Simulation summary

According to ωB97M-V//PBE0-D3(BJ), the gas-phase reaction SiMe2F2 → SiMeF2 + Me has a bond dissociation enthalpy at 298 K of 417.3 kJ/mol, a Gibbs energy of reaction at 298 K and 1 bar of 367 kJ/mol, a Gibbs energy of reaction at 500 K and 1 bar of 333 kJ/mol and a Gibbs energy of reaction at 700 K and 1 bar of 298 kJ/mol.
According to r²SCAN + Landauer transport, the 70° (1 -1 0)/(5 -1 -12) asymmetric grain boundary in C11b MoSi2 (remark: this method missed its lab check on pure metals' clean boundaries; sensitive to the cell, as the crystal has few channels) has a specific resistance of 12.9 fΩ m², a mean electron reflection probability (incident from the (1 -1 0) grain) of 57.9 %, a mean electron reflection probability (incident from the (5 -1 -12) grain) of 65.1 % and a Landauer conductance per area of 0.04764 ×10¹⁵ S/m².
According to r²SCAN with HSE06 band edges, Hf-site Cu in monoclinic HfO2 (remark: a charge may not be stable; the carriers may be the host's own; a further charge may be stable; this method missed its lab check) has a highest stable charge of 3 e.
At the PBEsol (partly with r²SCAN force constants) + T-matrix and Boltzmann transport level, Nb on Zn's site in ZnInGaO4 (R3m) (ordered model, charge +3, no free-carrier scattering, 1e20 defects/cm³) (remark: the same calculation in r2SCAN missed its lab check on dopants that give free carriers; the defect's scattering is probably a little low; the real, disordered material conducts heat much less well) shows a mean phonon-defect scattering rate from the force-constant change alone (0.5 THz) of 0.092 ns⁻¹, a mean phonon-defect scattering rate from the force-constant change alone (1 THz) of 1.7 ns⁻¹, a mean phonon-defect scattering rate from the force-constant change alone (1.5 THz) of 14 ns⁻¹, a mean phonon-defect scattering rate from the force-constant change alone (2 THz) of 160 ns⁻¹, a mean phonon-defect scattering rate from the force-constant change alone (3 THz) of 53 ns⁻¹ and a mean phonon-defect scattering rate from the force-constant change alone (4 THz) of 92 ns⁻¹.
At the harmonic transition-state theory on r²SCAN+rVV10//rev-vdW-DF2 level, c-[C(C(C)(CH2))CH(O)CHC(C)CHCH]* → c-[C(C(C)(CH2))CH(O)CC(C)CHCH]* + H* on Ru(0001) (remark: the same calculation in rev-vdW-DF2 missed its lab check on barriers) shows a log10 of the forward rate constant in s⁻¹ (200 °C) of -0.5, a log10 of the forward rate constant in s⁻¹ (300 °C) of 2.0, a log10 of the forward rate constant in s⁻¹ (400 °C) of 3.8 and a log10 of the backward rate constant in s⁻¹ (300 °C, per site at unit coverages) of 8.1.
At the RPBE//r²SCAN+rVV10 level, the reaction W(CO)6 → W(CO)5* + CO* (dissociative adsorption) on clean molybdenum (110) surface (1.12 nm² cell) (remark: r2SCAN+rVV10 missed its lab check on barriers) shows an activation barrier (from the adsorbed state) of 0.24 eV, a transition-state energy (relative to the separated reactants) of -1.93 eV and a reverse barrier of 0.51 eV.
According to LAK, orthorhombic Al6 Re1 (Cmcm) (r2SCAN structure, axes b < a < c) has a ballistic conductance per area (across the (111) plane) of 0.256 ×10¹⁵ S/m².
At the LAK with a full core hole on r²SCAN geometries level, an O atom (of a hydroxyl; neighbours Ga at 1.87 Å (which has 4 O), Zn at 1.93 Å (4 O); H at 1.012 Å; 1.01 Å from the defect) at interstitial H (charge +1; as a hydroxyl; nearest metals Zn at 2.3 Å, Ga at 2.4 Å, Ga at 2.7 Å, Zn at 2.9 Å and Zn at 3.1 Å) in amorphous multicomponent oxide with In, Ga and Zn cations in a mole ratio of 1:1:2 (1 eV broadening, energy scale calibrated to ZnO's measured peak) (remark: not checked against measurements; a learned potential made the glass; includes a lasting rearrangement of the glass) shows a peak cross-section of the O K-edge absorption (1st of 2 peaks) of 0.95 Mb and a peak cross-section of the O K-edge absorption (2nd of 2 peaks) of 1.28 Mb.
At the r2SCAN meta-GGA level, N on Si's site next to interstitial O in diamond cubic Si (Fd-3m) (charge 0, C1 symmetry, local vibrational mode: the 4th highest of 4) shows a harmonic wavenumber of 631 cm-1, a harmonic wavenumber (¹⁸O in place of ¹⁶O at the defect's O) of 627 cm-1 and a harmonic wavenumber (¹⁵N in place of ¹⁴N at the defect's N) of 630 cm-1.
At the r²SCAN+rVV10//rev-vdW-DF2 level, the reaction Pt(MeCp)(CH3)3* + O* → Pt(MeCp)(CH2)(CH3)2* + OH* on Pt(111) (remark: this method puts whole depositions too far uphill) shows a reaction energy (each species adsorbed separately) of -1.68 eV.
According to B2GP-PLYP-D3(BJ)//ωB97X-D3(BJ), dissociative electron attachment to gas-phase OsH3 yielding H⁻ and OsH2 (remark: not checked against measurements) has a thermochemical threshold energy at 0 K of 2.42 eV.
At the RPBE on r²SCAN geometries level, Al on C's site in Mo2C (Pbcn) (remark: not checked against measurements) shows a solution energy (against bulk Al and diamond) of 4.80 eV.